Computed values

DFT-HSE06 run on Y2Ni2O5 in P42/m, no. 84 finished: elastic tensor component C44 = 45.63 GPa, Poisson's ratio νH in the Hill approximation = 0.319, longitudinal wave velocity of the polycrystalline aggregate = 6.593 km/s, transverse acoustic velocity vT in polycrystalline form = 3.397 km/s, Debye characteristic temperature from elastic data = 503.9 K
DFT-PBEsol run on Mn10FeOs in P1, no. 1 finished: V/N = 10.6 Å3/atom
r2SCAN+SOC run on SnTe3 in P4/nmm, no. 129, (100) slab, 6.6 Å film (remark: doubtful: it includes the strain energy of another functional's geometry) finished: surface formation energy = 0.25 J m⁻²
PET-OMat-S (machine-learned potential) run on Hf2ZrMo3N6 in P-62m finished: ΔHf = -0.96 eV/atom